Simulation summary

r²SCAN run on La2Co (C2/m) finished: unscreened free-carrier plasma energy ħω_p = 2.82 eV, lowest of the three principal unscreened plasma energies = 1.83 eV, lowest plasmon energy = 11.16 eV, percentage of solar radiation absorbed by an opaque slab = 41 %, luminous transmittance T_lum for a 10 nm thin film = 20 %, energy width ΔE of the hyperbolic window = 0.00 eV
r2SCAN+rVV10 run on Ba3As4P (Pnma) finished: barium 5p occupation number per atom = 6.0, occupied Ba 5p band centre relative to EF = -13.81 eV, arsenic 4s occupation number per atom = 1.8, occupied As 4s band centre relative to EF = -10.50 eV, arsenic 4p occupation number per atom = 4.2, occupied As 4p band centre relative to EF = -2.50 eV